First-principles data

According to B3LYP-D4/C-PCM, aqueous Si(OH)3-Si(SiH3)3 (before any attack on the bond shown by the dash) has a silicon–silicon separation along the bond to the leaving group of 2.333 Å. At the B3LYP-D4/C-PCM level, the intermediate in the aqueous oxidation of the Si-Si bond of Si(OH)3-Si(SiH3)3 (a cluster model of silicon) by H2O2 (3 further explicit waters, etchant at 1 mol/L, multistep oxidation; at this point: adduct) shows a silicon–silicon separation along the bond to the leaving group of 2.355 Å. According to B3LYP-D4/C-PCM, the intermediate in the aqueous cleavage of the Si-Si bond of SiH(OSiH3)2-SiH3 (a cluster model of silicon's native oxide) by HF with H3O⁺ (3 further explicit waters, etchant at 1 mol/L, its parts already together, associative path; at this point: adduct) has a silicon–silicon separation along the bond to the leaving group of 2.348 Å, a d(Si–F) of the new bond of 1.901 Å and a ∠(new ligand–central atom–leaving group) of 84 deg. According to B3LYP-D4/C-PCM, TS2 of ClO⁻-mediated oxidation of the Si-Si bond in the SiH2F-SiH3 cluster (silicon model) in aqueous solution (3 further explicit waters, etchant at 1 mol/L, multistep oxidation; at this point: Si-O forms, Si-Si breaks and O-Cl breaks) has a silicon–silicon separation along the bond to the leaving group of 2.453 Å and an imaginary frequency magnitude of 380 cm⁻¹. According to B3LYP-D4/C-PCM, the third transition state in the aqueous cleavage of the Si-Si bond of SiHF-Si on an edge of a ten-atom cage cut from silicon and capped with H, as on a (100) face (a cluster model of silicon) by OH⁻ with N(CH3)4⁺ (3 further explicit waters, etchant at 1 mol/L, its parts already together, associative path; at this point: H transfer) has a silicon–silicon separation along the bond to the leaving group of 4.223 Å and an imaginary frequency magnitude of 1030 cm⁻¹. At the B3LYP-D4/C-PCM level, the third intermediate in the aqueous cleavage of the Si-Si bond of SiH2(NH2)-SiH3 (a cluster model of silicon-rich nitride) by HF2⁻ (3 further explicit waters, etchant at 1 mol/L, associative path; at this point: with the bond broken and a new group on the center) shows a silicon–silicon separation along the bond to the leaving group of 4.732 Å. According to B3LYP-D4/C-PCM, the second intermediate in the aqueous cleavage of the Si-Si bond of Si(OH)F-Si on an edge of a ten-atom cage cut from silicon and capped with H, as on a (100) face (a cluster model of silicon) by water (helped by H3PO4) (3 further explicit waters, etchant at 1 mol/L, associative path; at this point: with the bond broken and a new group on the center) has a silicon–silicon separation along the bond to the leaving group of 4.316 Å. According to B3LYP-D4/C-PCM, the second transition state in the aqueous cleavage of the Si-Si bond of Si(OH)3-Si(SiH3)(GeH3)2 (a cluster model of SiGe) by water (3 further explicit waters, in pure water, associative path; at this point: Si-Si breaks and H transfer) has a silicon–silicon separation along the bond to the leaving group of 2.870 Å and an imaginary frequency magnitude of 50 cm⁻¹. According to B3LYP-D4/C-PCM, the first transition state of silicon etching in water, modelled as hydrolysis of the Si-Si bond of the cluster SiF3-SiH2SiH3 (3 further explicit waters, in pure water, associative path; at this point: Si-O forms and H transfer) has a silicon–silicon separation along the bond to the leaving group of 2.346 Å, an imaginary frequency magnitude of 194 cm⁻¹, a Si-O distance (forming bond) of 2.283 Å and an entering group–reaction centre–leaving group angle of 177 deg. At the B3LYP-D4/C-PCM level, the second transition state in the aqueous cleavage of the Si-Si bond of Si(NH2)3-SiH3 (a cluster model of silicon-rich nitride) by water (3 further explicit waters, in pure water, associative path; at this point: Si-Si breaks) shows a silicon–silicon separation along the bond to the leaving group of 3.332 Å and an imaginary frequency magnitude of 145 cm⁻¹. At the B3LYP-D4/C-PCM level, the second transition state in the aqueous cleavage of the Si-Si bond of SiH3-SiH3 (a cluster model of silicon) by HF (6 further explicit waters, etchant at 1 mol/L, associative path; at this point: Si-Si breaks and 2 H transfers) shows a silicon–silicon separation along the bond to the leaving group of 3.389 Å and an imaginary frequency magnitude of 620 cm⁻¹. According to B3LYP-D4/C-PCM, the first transition state in the aqueous cleavage of the Si-Si bond of SiH3-SiH3 (a cluster model of silicon) by HF2⁻ (2 further explicit waters, etchant at 1 mol/L, associative path; at this point: Si-F forms) has a silicon–silicon separation along the bond to the leaving group of 2.347 Å, an imaginary frequency magnitude of 79 cm⁻¹, a Si-F distance (forming bond) of 2.082 Å and an entering group–reaction centre–leaving group angle of 85 deg.